## LiNiC2O6 [R-3]
DFT-PBEsol results
net spin moment: 0.1 μB/atom

## CrTa4NbGe6 [P2/m]
MS1 results
net spin moment: 0.2 μB/atom

## PdRu6Sn4 [P3m1], at 6 GPa
DFT-PBEsol results
net spin moment: 0.1 μB/atom

## MnPb3S2Te2 [R-3m]
Hartree-Fock results
net spin moment: 0.6 μB/atom